DFT results

Formula & Method & Remark & Result \\
\hline
single Co atom adsorbed on a pseudomorphic W bilayer on Mo(110) & PBEsol & not checked against measurements; functionals disagree on its spin; the added element's arrangement is assumed & adatom migration barrier for hopping in the most favorable direction 0.644 eV \\
diffusion of the pair of substitutional Cl and a vacancy on Sc sites along the Σ5 (210)[001] symmetric tilt grain boundary in L12 Al3Sc & RPBE & not checked against measurements; a path might leave an antisite behind; may depend on the cell's width; a lower path may exist & ΔE_m ([12̄0]) 2.22 eV; excess migration barrier over bulk for the easiest direction -0.60 eV; migration barrier in the easiest direction minus the bulk's, plus the segregation energy -2.13 eV \\